DFT results

| crystal | system | theory | number of broken back bonds in the cell |
|---|---|---|---|
| Cl-passivated Si(111) (one Cl per top Si atom) in which 0.9 Cl/nm² have been swapped for F | 1.15 nm² cell | r2SCAN+rVV10 | 0.0 |